First-principles data

According to DFT-r2SCAN, rutile GeO2 (P42/mnm) with Ta on 2.08% of the Ge sites (7.5×10²⁰ cm⁻³) (periodic array of neutral dopants, at the undoped r2SCAN lattice, no spin-orbit coupling) (remark: not checked against measurements; dopant states pin the Fermi level, so the carrier count is an estimate) has a ⟨E⟩ − E_VBM of the lowest majority-spin Ta d conduction-band level of 2.96 eV, a bottom of the lowest Ta d level in the majority-spin channel of the conduction band, relative to the valence band maximum of 2.95 eV, a top of the lowest tantalum d level, majority spin, in the conduction band, above the valence band edge of 2.98 eV, an electron filling of the lowest-lying majority-spin tantalum d level within the conduction band of 85 % and a Ta weight of the lowest majority-spin Ta d level in the conduction band of 74 %.